Relaxed structures from a DFT study of an O vacancy near the interface of amorphous SiO2 on β-Ga2O3(-201)

They can include metastable forms and reference structures, such as a clean host or a free molecule. Learned potentials proposed many of the starting structures, and made any amorphous part.

A periodic cell (Ga60O155Si33, charge +2), relaxed in HSE06:
248
Lattice="10.5862 0 0 0.3246 10.5813 0 0 0 27.0751" pbc="T T T"
Ga 7.988 1.102 0.024
Ga 4.21 6.831 0.2
Ga 10.351 3.08 0.605
O 9.751 1.334 0.669
Ga 1.78 4.935 0.683
O 5.943 7.184 0.842
O 3.543 5.258 0.866
O 1.507 3.181 1.077
O 8.811 6.456 1.109
O 1.901 0.363 1.152
O 6.394 4.355 1.336
O 3.198 8.104 1.305
O 10.406 9.116 1.282
O 7.031 1.591 1.422
O 4.155 2.433 1.481
O 5.108 10.222 1.493
O 9.155 3.916 1.638
O 0.859 6.192 1.665
Ga 5.854 8.65 1.848
Ga 6.866 5.983 2.029
Ga 0.052 0.29 2.154
Ga 4.649 4.146 2.198
Ga 5.344 1.274 2.347
Ga 3.407 9.841 2.328
Ga 2.503 2.248 2.413
Ga 7.53 3.239 2.354
Ga 1.806 7.527 2.469
Ga 9.773 5.532 2.611
Ga 9.187 8.573 2.655
O 7.375 8.287 2.913
O 0.792 1.64 3.212
O 5.293 5.735 3.207
O 1.769 9.272 3.279
O 9.565 10.256 3.323
O 3.446 0.815 3.442
O 5.856 2.906 3.445
O 3.088 3.743 3.413
O 8.009 5.349 3.438
O 4.836 8.51 3.522
O 10.065 7.27 3.557
O 6.397 0.213 3.664
O 8.607 2.371 3.679
O 0.284 4.447 3.711
O 2.594 6.513 3.769
Ga 10.307 2.781 4.229
Ga 8.043 0.756 4.254
Ga 1.982 4.864 4.305
Ga 4.335 6.832 4.284
Ga 6.351 9.18 4.397
Ga 1.589 9.415 5.228
Ga 3.434 0.958 5.326
Ga 5.621 3.098 5.281
Ga 7.779 5.253 5.292
Ga 9.976 7.301 5.442
O 3.301 9.813 5.748
O 7.315 3.567 5.848
O 1.112 7.743 5.811
O 5.128 1.416 5.856
O 9.485 5.609 5.891
O 0.101 0.035 6.001
O 4.465 4.298 6.05
O 6.602 6.47 5.988
O 8.737 8.544 5.982
O 7.917 0.755 6.089
O 2.28 2.168 6.068
O 10.14 2.829 6.076
O 1.733 4.939 6.123
O 3.949 7.061 6.077
O 6.056 9.211 6.148
Ga 0.727 1.572 7.098
Ga 8.32 2.494 7.114
Ga 2.93 3.688 7.143
Ga 5.088 5.818 7.133
Ga 2.129 6.676 7.107
Ga 4.261 8.823 7.141
Ga 9.42 10.072 7.072
Ga 6.105 0.409 7.202
Ga 10.534 4.547 7.151
Ga 7.227 7.948 7.167
O 9.53 1.236 8.092
O 3.32 5.441 8.123
O 0.553 6.116 8.094
O 5.481 7.569 8.108
O 2.706 8.23 8.07
O 7.646 9.706 8.104
O 4.85 10.393 8.103
O 6.789 1.922 8.174
O 1.139 3.33 8.164
O 8.976 3.964 8.176
O 10.456 8.94 8.212
O 1.743 0.485 8.293
O 6.147 4.733 8.296
O 8.302 6.814 8.266
O 3.962 2.625 8.36
Ga 7.809 5.167 8.935
Ga 9.974 7.294 8.868
Ga 1.538 9.404 8.871
Ga 3.39 0.975 8.999
Ga 5.618 3.104 8.999
Ga 9.387 1.334 9.96
Ga 3.163 5.528 10.003
Ga 5.307 7.665 9.994
Ga 7.473 9.814 9.999
Ga 0.988 3.425 10.063
O 7.041 8.073 10.381
O 9.209 10.227 10.381
O 4.866 5.952 10.455
O 0.465 1.759 10.56
O 2.676 3.87 10.599
O 2.047 6.772 10.745
O 9.848 7.301 10.697
O 4.211 8.919 10.673
O 1.34 9.404 10.69
O 6.006 0.371 10.815
O 3.172 1.151 10.796
O 5.654 3.251 10.835
O 7.699 5.204 10.787
O 10.388 4.576 10.928
O 8.349 2.282 11.265
Ga 7.997 7.037 11.634
Ga 10.252 9.168 11.633
Ga 0.531 6.178 11.7
Ga 2.725 8.369 11.741
Ga 5.752 4.92 11.84
Ga 1.514 0.709 11.927
Ga 6.448 1.842 11.986
Ga 3.561 2.811 12.047
Ga 8.796 4.134 11.991
Ga 4.689 10.457 11.965
O 8.653 8.663 12.449
O 10.401 0.178 12.632
O 6.377 6.49 12.615
O 2.962 10.002 12.678
O 4.781 1.591 12.78
O 4.202 4.434 12.842
O 0.701 7.85 12.835
O 1.941 2.315 12.925
Ga 9.139 1.405 12.962
O 1.449 5.149 13.008
O 8.97 5.94 12.955
O 3.669 7.273 12.983
O 6.98 3.682 13.164
O 5.723 9.37 13.171
O 7.495 0.736 13.331
O 9.706 3.1 13.342
Ga 3.105 5.698 13.637
Ga 7.494 9.506 13.556
Ga 0.857 3.543 13.745
Ga 5.392 7.643 13.72
Si 8.41 6.553 14.434
O 7.396 7.84 14.525
Si 0.552 7.862 14.471
Si 6.972 3.849 14.827
O 0.835 9.361 14.951
O 1.67 6.842 15.051
O 9.78 7.19 15.05
O 7.778 5.236 15.161
O 0.739 4.184 15.446
O 4.809 7.24 15.387
O 7.633 2.527 15.506
O 5.478 3.948 15.478
O 9.214 0.374 15.602
O 3.135 5.136 15.649
Si 1.498 5.485 15.956
Si 0.446 10.432 16.088
O 1.105 1.136 16.244
Si 8.062 1.244 16.385
O 3.21 2.761 16.399
Si 4.165 4.055 16.394
Si 4.812 8.015 16.761
O 3.849 9.34 16.844
O 6.813 0.335 16.884
O 6.329 8.476 17.154
Si 2.072 1.988 17.254
O 0.926 5.935 17.366
O 0.463 9.575 17.443
O 8.858 1.692 17.704
O 4.476 4.529 17.913
O 4.211 7.096 17.971
Si 6.689 9.793 18.004
O 2.942 1.032 18.191
O 7.991 4.082 18.205
O 1.233 2.943 18.262
Si 3.746 10.095 18.285
Si 10.72 6.245 18.744
O 9.098 6.358 18.691
Si 4.838 5.868 18.786
O 6.433 6.105 18.826
O 5.3 10.14 18.819
Si 8.389 2.674 18.874
Si 0.939 9.192 18.938
O 7.92 9.53 19.037
Si 7.847 5.418 19.106
O 2.527 9.428 19.15
O 0.683 7.644 19.28
O 7.045 2.095 19.586
Si 0.577 3.422 19.67
O 0.51 5.032 19.723
O 9.673 2.809 19.84
O 10.485 10.053 19.855
O 4.253 5.835 20.296
Si 8.94 9.75 20.277
O 7.85 4.932 20.654
O 1.401 3.003 20.97
Si 6.899 1.478 21.083
O 8.061 0.375 21.188
O 9.026 8.484 21.3
O 5.458 0.801 21.366
O 3.284 10.208 21.741
Si 4.343 5.541 21.893
Si 7.239 4.29 22.008
O 7.268 2.676 22.095
Si 4.075 0.765 22.197
O 3.486 2.245 22.173
O 5.682 4.679 22.162
Si 2.289 3.302 22.269
O 2.984 4.755 22.314
O 0.831 8.723 22.479
Si 9.794 8.536 22.72
Si 2.1 9.707 22.781
O 4.471 6.845 22.861
O 8.197 4.826 23.19
O 1.131 0.518 23.262
O 9.349 7.217 23.547
O 1.357 3.069 23.61
O 9.255 9.843 23.556
O 4.383 0.481 23.766
O 2.925 9.089 24.026
Si 8.23 6.156 24.086
O 6.739 6.715 24.137
Si 0.853 1.697 24.291
Si 5.204 7.157 24.29
O 9.866 1.524 24.671
O 5.413 8.734 24.65
Si 4.244 9.814 24.651
Si 8.813 0.28 24.768
O 7.496 1.014 25.377
O 4.333 6.563 25.511
O 8.576 5.735 25.61
O 1.605 1.505 25.739
O 9.328 9.866 26.13
O 3.825 10.303 26.145
O 1.317 9.572 26.237
O 10.448 7.405 26.336
Si 2.027 0.188 26.582
O 10.697 4.793 26.728
Si 10.527 8.945 26.727
Si 9.609 6.077 26.77

A periodic cell (Ga60O155Si33, charge +1, net moment 1 μB), relaxed in HSE06:
248
Lattice="10.5862 0 0 0.3246 10.5813 0 0 0 27.0751" pbc="T T T"
Ga 7.976 0.896 0.205
Ga 4.146 6.893 0.287
Ga 10.294 2.994 0.651
Ga 1.778 4.847 0.696
O 9.749 1.224 0.765
O 3.527 5.248 0.872
O 5.867 7.282 0.888
O 1.454 3.107 1.114
O 8.944 6.592 1.095
O 1.997 0.345 1.201
Ga 6.481 8.975 1.187
O 3.042 8.078 1.324
O 10.593 8.971 1.281
O 6.951 1.701 1.406
O 6.322 4.511 1.432
O 4.125 2.435 1.48
O 5.172 10.175 1.518
O 9.084 3.933 1.592
O 0.837 6.076 1.677
Ga 0.154 0.134 2.247
Ga 4.582 4.149 2.216
Ga 6.638 6.155 2.243
Ga 5.311 1.274 2.345
Ga 7.46 3.31 2.342
Ga 2.485 2.158 2.409
Ga 3.553 9.651 2.391
Ga 1.603 7.546 2.464
Ga 9.142 8.438 2.491
Ga 9.726 5.499 2.578
O 7.299 8.185 2.853
O 9.492 10.146 3.214
O 0.783 1.573 3.271
O 5.147 5.748 3.336
O 1.703 9.315 3.307
O 3.478 0.773 3.439
O 3.016 3.714 3.406
O 7.965 5.402 3.446
O 5.807 2.932 3.451
O 10.102 7.264 3.523
O 6.375 0.195 3.624
O 8.562 2.335 3.644
O 4.585 8.557 3.628
O 0.192 4.404 3.721
O 2.417 6.528 3.784
Ga 8.033 0.686 4.191
Ga 10.257 2.723 4.218
Ga 6.196 9.147 4.226
Ga 1.895 4.836 4.276
Ga 4.134 6.896 4.289
Ga 1.565 9.424 5.23
Ga 3.423 0.953 5.306
Ga 5.606 3.102 5.276
Ga 7.779 5.247 5.298
Ga 9.981 7.299 5.401
O 5.112 1.419 5.846
O 7.305 3.563 5.842
O 3.25 9.839 5.806
O 9.479 5.618 5.893
O 1.09 7.764 5.852
O 0.071 0.041 5.996
O 7.913 0.736 6.047
O 6.594 6.438 6.015
O 8.757 8.52 5.994
O 6.051 9.188 6.049
O 2.27 2.156 6.074
O 10.116 2.815 6.075
O 4.451 4.279 6.076
O 1.704 4.926 6.117
O 3.888 7.046 6.111
Ga 9.406 10.057 7.046
Ga 6.105 0.381 7.127
Ga 0.714 1.565 7.088
Ga 8.312 2.478 7.086
Ga 2.913 3.679 7.132
Ga 10.524 4.544 7.137
Ga 5.075 5.807 7.118
Ga 2.114 6.674 7.115
Ga 7.214 7.945 7.1
Ga 4.25 8.816 7.121
O 9.511 1.227 8.084
O 6.779 1.899 8.145
O 3.296 5.426 8.128
O 0.541 6.105 8.109
O 5.47 7.573 8.088
O 2.704 8.221 8.101
O 7.625 9.695 8.071
O 4.86 10.378 8.085
O 1.12 3.321 8.162
O 8.96 3.958 8.167
O 10.436 8.953 8.232
O 1.723 0.487 8.304
O 6.125 4.728 8.306
O 8.273 6.823 8.271
O 3.943 2.618 8.367
Ga 9.951 7.294 8.846
Ga 7.794 5.166 8.915
Ga 1.528 9.4 8.866
Ga 3.39 0.956 8.975
Ga 5.614 3.081 8.974
Ga 9.369 1.332 9.938
Ga 0.973 3.422 10.05
Ga 3.15 5.524 9.993
Ga 5.292 7.671 9.962
Ga 7.448 9.817 9.954
O 7.018 8.085 10.386
O 9.176 10.235 10.386
O 4.848 5.964 10.457
O 0.438 1.762 10.565
O 2.656 3.871 10.604
O 9.838 7.304 10.688
O 4.202 8.915 10.676
O 1.329 9.41 10.692
O 5.993 0.368 10.806
O 3.161 1.141 10.781
O 5.647 3.246 10.82
O 7.686 5.205 10.779
O 2.044 6.768 10.761
O 10.379 4.575 10.93
O 8.336 2.284 11.257
Ga 7.985 7.038 11.616
Ga 10.235 9.168 11.615
Ga 0.515 6.18 11.694
Ga 2.717 8.365 11.741
Ga 5.747 4.921 11.816
Ga 1.502 0.698 11.908
Ga 6.435 1.84 11.97
Ga 3.55 2.801 12.025
Ga 8.785 4.137 11.982
Ga 4.678 10.451 11.95
O 8.651 8.652 12.452
O 10.389 0.172 12.629
O 6.373 6.482 12.62
O 2.953 10.001 12.677
O 4.771 1.587 12.768
O 4.2 4.425 12.829
O 0.694 7.852 12.834
Ga 9.13 1.407 12.93
O 1.933 2.308 12.918
O 8.965 5.942 12.946
O 1.435 5.151 13.011
O 3.662 7.276 13
O 6.976 3.681 13.165
O 5.709 9.369 13.171
O 7.489 0.739 13.326
O 9.696 3.099 13.336
Ga 7.483 9.509 13.535
Ga 3.101 5.686 13.61
Ga 0.849 3.538 13.734
Ga 5.39 7.639 13.723
Si 8.402 6.561 14.42
O 7.386 7.845 14.52
Si 0.545 7.869 14.467
Si 6.972 3.856 14.823
O 9.769 7.202 15.043
O 0.835 9.368 14.953
O 1.657 6.849 15.058
O 7.778 5.242 15.156
O 0.746 4.179 15.442
O 4.824 7.246 15.403
O 7.633 2.536 15.514
O 5.481 3.96 15.487
O 9.229 0.388 15.624
O 3.137 5.148 15.649
Si 1.496 5.486 15.95
Si 0.459 10.438 16.095
O 1.124 1.138 16.268
Si 8.074 1.26 16.395
O 3.218 2.782 16.422
Si 4.17 4.08 16.403
Si 4.837 8.024 16.773
O 6.83 0.348 16.901
O 3.879 9.354 16.852
O 6.357 8.482 17.165
Si 2.09 1.995 17.275
O 0.923 5.925 17.366
O 0.486 9.572 17.446
O 8.867 1.719 17.713
O 4.486 4.559 17.922
O 4.236 7.121 17.997
Si 6.715 9.799 18.016
O 2.977 1.042 18.201
O 8.016 4.112 18.223
O 1.254 2.938 18.298
Si 3.775 10.103 18.294
O 9.116 6.383 18.716
Si 4.852 5.887 18.814
Si 10.738 6.253 18.751
O 5.326 10.141 18.834
Si 8.403 2.699 18.886
O 6.449 6.12 18.857
Si 0.965 9.198 18.941
O 7.95 9.537 19.044
Si 7.868 5.441 19.135
O 2.552 9.438 19.154
O 0.718 7.647 19.28
O 7.056 2.132 19.599
Si 0.592 3.431 19.699
O 0.529 5.042 19.732
O 9.686 2.822 19.855
O 10.515 10.065 19.854
O 4.269 5.851 20.325
Si 8.97 9.769 20.285
O 7.881 4.954 20.681
O 1.397 3.026 21.014
Si 6.925 1.506 21.095
O 8.089 0.405 21.174
O 9.063 8.512 21.312
O 5.482 0.827 21.362
O 3.305 10.226 21.749
Si 4.364 5.551 21.927
Si 7.27 4.313 22.04
O 7.302 2.698 22.112
Si 4.102 0.78 22.2
O 3.504 2.257 22.171
O 5.707 4.688 22.173
Si 2.304 3.307 22.307
O 3.005 4.76 22.341
O 0.861 8.739 22.513
Si 9.814 8.575 22.747
Si 2.135 9.722 22.812
O 4.492 6.84 22.909
O 8.222 4.857 23.22
O 1.17 0.531 23.299
O 9.287 9.9 23.547
O 9.33 7.264 23.563
O 1.395 3.065 23.659
O 4.438 0.5 23.759
O 2.993 9.11 24.034
Si 8.247 6.182 24.137
O 6.73 6.666 24.224
Si 0.904 1.691 24.359
Si 5.206 7.162 24.354
O 5.478 8.749 24.642
Si 4.313 9.835 24.66
O 9.924 1.507 24.76
Si 8.906 0.226 24.86
O 7.574 0.862 25.523
O 8.654 5.797 25.644
O 4.298 6.65 25.575
O 1.693 1.492 25.779
O 9.53 9.716 26.088
O 3.945 10.337 26.158
O 10.694 7.31 26.302
O 1.497 9.542 26.251
Si 2.145 0.192 26.642
O 10.708 4.71 26.73
Si 10.735 8.85 26.715
Si 9.732 6.079 26.787

A periodic cell (Ga60O155Si33), relaxed in HSE06:
248
Lattice="10.5862 0 0 0.3246 10.5813 0 0 0 27.0751" pbc="T T T"
Ga 4.167 6.899 0.32
Ga 7.832 0.477 0.372
Ga 10.233 2.868 0.666
Ga 1.758 4.788 0.689
O 9.706 1.092 0.836
O 3.51 5.234 0.849
O 5.88 7.358 0.896
O 1.406 3.049 1.114
O 8.965 6.57 1.077
Ga 6.614 9.075 1.075
O 2.036 0.336 1.214
O 10.636 8.905 1.285
O 6.924 1.702 1.388
O 6.305 4.554 1.434
O 3.031 8.049 1.354
O 4.106 2.434 1.475
O 9.076 3.893 1.582
O 5.177 10.137 1.554
O 0.838 6.012 1.696
Ga 4.572 4.149 2.204
Ga 0.127 0.114 2.252
Ga 5.309 1.259 2.309
Ga 7.429 3.286 2.273
Ga 6.615 6.208 2.258
Ga 2.473 2.133 2.407
Ga 1.548 7.541 2.45
Ga 3.566 9.628 2.389
Ga 9.102 8.419 2.451
Ga 9.709 5.467 2.556
O 7.289 8.117 2.913
O 9.488 10.095 3.245
O 0.771 1.547 3.293
O 5.115 5.757 3.335
O 1.692 9.315 3.312
O 3.465 0.775 3.449
O 5.784 2.944 3.439
O 2.986 3.716 3.39
O 7.96 5.397 3.437
O 10.102 7.259 3.497
O 6.354 0.191 3.648
O 8.535 2.322 3.645
O 0.152 4.392 3.743
O 4.54 8.568 3.681
O 2.366 6.54 3.801
Ga 8.02 0.666 4.173
Ga 10.23 2.702 4.206
Ga 6.197 9.113 4.187
Ga 1.861 4.834 4.254
Ga 4.089 6.897 4.276
Ga 1.559 9.424 5.211
Ga 3.422 0.948 5.295
Ga 5.604 3.098 5.253
Ga 7.78 5.236 5.273
Ga 9.977 7.296 5.363
O 3.228 9.851 5.835
O 5.101 1.429 5.863
O 7.295 3.564 5.852
O 9.468 5.628 5.905
O 1.071 7.775 5.87
O 0.071 0.035 6.007
O 7.909 0.727 6.046
O 6.598 6.419 6.023
O 8.762 8.507 6.007
O 6.048 9.178 6.037
O 2.271 2.149 6.085
O 10.106 2.809 6.075
O 4.451 4.269 6.078
O 1.694 4.921 6.11
O 3.875 7.036 6.112
Ga 9.406 10.048 7.033
Ga 6.107 0.369 7.101
Ga 0.712 1.559 7.077
Ga 8.309 2.47 7.072
Ga 2.911 3.675 7.117
Ga 10.52 4.541 7.122
Ga 5.074 5.799 7.1
Ga 2.108 6.672 7.101
Ga 7.211 7.938 7.079
Ga 4.251 8.812 7.101
O 9.508 1.223 8.082
O 3.289 5.42 8.123
O 0.542 6.096 8.118
O 5.466 7.568 8.082
O 2.707 8.212 8.109
O 7.622 9.689 8.067
O 4.865 10.369 8.089
O 6.781 1.887 8.151
O 1.112 3.32 8.161
O 8.958 3.951 8.171
O 1.713 0.492 8.32
O 6.111 4.729 8.318
O 8.259 6.828 8.287
O 10.425 8.96 8.251
O 3.933 2.622 8.377
Ga 9.946 7.29 8.83
Ga 7.788 5.161 8.901
Ga 1.528 9.395 8.855
Ga 3.39 0.951 8.961
Ga 5.612 3.072 8.96
Ga 9.362 1.336 9.923
Ga 5.284 7.676 9.944
Ga 7.437 9.823 9.936
Ga 0.965 3.424 10.035
Ga 3.143 5.525 9.977
O 7.003 8.098 10.399
O 9.158 10.249 10.401
O 4.834 5.976 10.463
O 0.422 1.772 10.576
O 2.642 3.88 10.61
O 9.833 7.306 10.682
O 4.2 8.916 10.68
O 1.326 9.413 10.689
O 5.989 0.367 10.811
O 3.157 1.143 10.776
O 5.639 3.245 10.815
O 7.677 5.206 10.776
O 2.044 6.767 10.768
O 10.375 4.577 10.932
O 8.329 2.29 11.254
Ga 7.983 7.04 11.604
Ga 10.23 9.17 11.602
Ga 0.509 6.184 11.686
Ga 2.712 8.369 11.736
Ga 5.744 4.926 11.798
Ga 1.497 0.698 11.896
Ga 4.674 10.452 11.943
Ga 6.428 1.843 11.965
Ga 3.546 2.798 12.008
Ga 8.781 4.14 11.975
O 8.655 8.646 12.457
O 10.387 0.17 12.63
O 6.372 6.477 12.625
O 2.949 10.004 12.675
O 4.766 1.588 12.768
O 4.202 4.421 12.823
O 0.692 7.855 12.832
Ga 9.128 1.41 12.904
O 1.932 2.308 12.917
O 8.961 5.944 12.942
O 1.426 5.158 13.015
O 3.656 7.283 13.008
O 6.973 3.68 13.167
O 5.703 9.374 13.174
O 7.49 0.743 13.327
O 9.691 3.1 13.334
Ga 7.48 9.514 13.52
Ga 3.1 5.681 13.585
Ga 0.845 3.538 13.726
Ga 5.389 7.64 13.72
Si 8.396 6.568 14.41
Si 0.539 7.876 14.462
O 7.38 7.851 14.518
Si 6.97 3.861 14.82
O 9.762 7.21 15.038
O 0.831 9.376 14.95
O 1.648 6.862 15.064
O 7.774 5.249 15.153
O 0.745 4.183 15.437
O 4.829 7.255 15.408
O 7.631 2.546 15.52
O 5.479 3.965 15.491
O 9.231 0.395 15.638
O 3.135 5.157 15.642
Si 1.494 5.493 15.942
Si 0.462 10.442 16.098
O 1.127 1.143 16.286
Si 8.075 1.271 16.401
O 3.212 2.798 16.435
Si 4.167 4.094 16.403
Si 4.844 8.037 16.773
O 6.83 0.36 16.907
O 3.89 9.371 16.852
O 6.364 8.492 17.167
Si 2.092 2.004 17.29
O 0.929 5.922 17.366
O 0.495 9.566 17.442
O 8.863 1.731 17.721
O 4.482 4.578 17.921
O 4.239 7.141 18.001
Si 6.724 9.807 18.02
O 2.991 1.053 18.208
O 8.033 4.135 18.209
O 1.259 2.938 18.324
Si 3.784 10.113 18.298
Si 10.744 6.262 18.747
O 9.122 6.405 18.707
Si 4.854 5.903 18.815
O 6.452 6.133 18.843
O 5.334 10.145 18.84
Si 8.401 2.722 18.886
Si 0.974 9.204 18.94
O 7.961 9.546 19.043
Si 7.874 5.461 19.123
O 2.56 9.446 19.151
O 0.73 7.653 19.279
O 7.045 2.177 19.596
Si 0.59 3.442 19.719
O 0.526 5.054 19.734
O 10.526 10.081 19.843
O 9.681 2.839 19.859
O 4.278 5.87 20.327
Si 8.981 9.795 20.284
O 7.885 4.974 20.665
O 1.377 3.051 21.048
O 8.104 0.45 21.142
Si 6.932 1.542 21.093
O 9.071 8.555 21.325
O 5.493 0.855 21.356
O 3.314 10.255 21.743
Si 4.372 5.569 21.935
Si 7.285 4.346 22.038
O 3.513 2.283 22.148
O 7.318 2.73 22.109
Si 4.111 0.806 22.196
O 5.719 4.709 22.166
Si 2.31 3.323 22.329
O 3.012 4.777 22.341
O 0.866 8.78 22.522
Si 9.812 8.646 22.77
Si 2.143 9.76 22.818
O 4.498 6.854 22.916
O 8.249 4.909 23.194
O 1.179 0.574 23.286
O 9.291 9.985 23.535
O 9.324 7.327 23.573
O 1.434 3.08 23.696
O 4.452 0.537 23.752
O 3.012 9.155 24.032
Si 8.263 6.22 24.139
O 6.734 6.668 24.228
Si 0.923 1.701 24.389
Si 5.218 7.184 24.363
O 5.505 8.775 24.592
Si 4.345 9.864 24.654
O 9.95 1.535 24.801
Si 8.941 0.236 24.921
O 7.627 0.791 25.634
O 8.686 5.817 25.628
O 4.314 6.695 25.59
O 1.728 1.449 25.786
O 9.68 9.636 26.001
O 4.012 10.354 26.16
O 10.782 7.242 26.317
O 1.614 9.467 26.298
Si 2.202 0.166 26.665
O 10.697 4.654 26.724
Si 10.827 8.79 26.716
Si 9.769 6.043 26.783
